Calculations on Tl2Sr3H2 [I4/mmm, #139] with r2SCAN+rVV10 yield a formation energy of -0.59 eV/atom.

With derived from perturbation theory for the dielectric response (r2SCAN), we obtain for NaBa2TlPo4 [I-42m] a largest principal refractive index of 3.29 and a mean Born charge of Tl of 3.04 e.

With r2SCAN+rVV10, we obtain for AsSeI [P21/c, #14] an electron effective mass of 0.62 m_e.

With DFT-r2SCAN, we obtain for WK4Cs2O6 [P-3m1, #164] a density of 4.24 g/cm³, an energy above competing phases of 127 meV/atom and a cohesive energy of 4.06 eV/atom.

Calculations on LaSbN2 [C2/c, #15] with r2SCAN+rVV10 yield a calculated Kane energy of the transition across the least direct gap of 0.00 eV.

With a symmetry test for piezoelectricity, we obtain for ScBiSr2O6 [R-3, #148] a size of the longitudinal piezoelectric coefficient d along c of 0.0 pC/N, a largest coupling of a longitudinal thickness vibration of 0.0 %, a largest longitudinal piezoelectric strain coefficient of 0.0 pC/N, a largest longitudinal piezoelectric stress coefficient of 0.00 C/m², a largest transverse coefficient e31,f of a clamped film of 0.00 C/m² and a largest longitudinal piezoelectric voltage coefficient of 0 mV m/N.

Calculations on MoOClF [Immm, #71] with r2SCAN+rVV10 yield a magnetic moment of 0.00 μB/atom.

Calculations on Cd3TeO6 [R-3] with DD-r2SCANH with spin-orbit coupling yield an excess of the least direct gap over the band gap by DD-r2SCANH of 0.02 eV.